An ultrathin sheet of S2Se2SnTi in Pm (layer count 1) was studied in PBE+D3(BJ), where its density of states at the Fermi level equals 0.200 states/eV per atom. Within PBE, TiCrSe2 in P-3m1 is found to have a density of states at the Fermi level of 0.711 states/eV per atom, a mean Fermi velocity of 2.553 10⁵ m/s, a spin polarisation near the Fermi level of -22.95 % and a largest spin moment on one atom of 3.247 μB. gamma-CuTi in P4/nmm was studied in WC, where its density of states at the Fermi level equals 0.620 states/eV per atom and its mean Fermi velocity equals 3.912 10⁵ m/s. Within PBE, CGeSi2 in R3m is found to have a density of states at the Fermi level of 0.217 states/eV per atom and a mean Fermi velocity of 7.151 10⁵ m/s.